Simulation summary

Within PET-OMAD-S (machine-learned potential), hexagonal Mg₃AlB₈ [P6/mmm] (remark: without LO-TO splitting) is found to have a highest-frequency Γ mode without LO–TO splitting of 833 cm^-1.